Experimentally, TiSi2 (Fddd) has a work function of 3.95 eV. PBE gives the (010) surface of C54-titanium disilicide (10.3 Å film) a work function of 4.62 eV.
SevenNet-0 (machine-learned potential) predicts that a neutral vacancy on the aluminum sublattice (VAl) (site 1 of 2) in In2AlAs3 (space group P3m1) (48-atom cell, from the pure elements) has a defect formation enthalpy ΔH_f of 2.43 eV.
r²SCAN gives the (100) surface of tetragonal rutile vanadium dioxide (6.8 Å film) (remark: doubtful: it includes the strain energy of another functional's geometry) an E_surf of 0.80 J/m^2.
PBEsol gives GaB3P4 (space group P-43m) a conduction-band effective mass of 0.23 m0.
PBEsol gives a substitutional titanium impurity at the vanadium site (Ti_V) in L12 VPt3 (25% Ti) a DOS near E_F (about ±0.4 eV) of 0.969 states/eV per atom, a near-E_F spin polarization of 63.22 %, a net spin magnetization integrated over the cell of 3.989 μB and a maximum site-projected spin moment of 1.369 μB.
PBEsol gives the (110) surface of ZrSiO4 (space group I41/amd) (9.3 Å film) an E_vac − E_VBM of 7.69 eV.
PBE+D3 gives a neutral vacancy on the cadmium sublattice (VCd) (site 4 of 5) in Cd5Zn5S2Te8 (space group P1) (40-atom cell) a calculated max. energy gap near E_F of 0.395 eV and a calculated energy gap between occupied and unoccupied states of 0.000 eV.
MACE-MPA-0 (machine-learned potential) predicts that a neutral vacancy on the tantalum sublattice (VTa) (site 1 of 4) in Ta4C3 (space group R3m) (28-atom cell, C-rich) has a defect formation enthalpy ΔH_f of 3.24 eV.
CHGNet 0.3.0 (machine-learned potential) gives CoNiZrTiO6 (space group R3) a B_0 of 117 GPa.
r²SCAN gives a neutral vacancy on the aluminum sublattice (VAl) in ScAl3N4 (space group Pm-3m) (32-atom cell) a mean radial displacement of the defect's first coordination shell (positive outward) of 0.166 Å and a largest atomic shift in the host crystal of 0.191 Å.
PBE gives the (11-20) surface of Al3AsSb2 (space group P3m1) (6.4 Å film) an E_vac − E_VBM of 4.89 eV.
r²SCAN predicts that WMoGeSi3 (space group Cm) has a cell parameter a of 8.534 Å, a b-axis length of 3.239 Å, a cell parameter along the c axis of 6.480 Å and a β angle of the conventional unit cell of 112.2 degrees.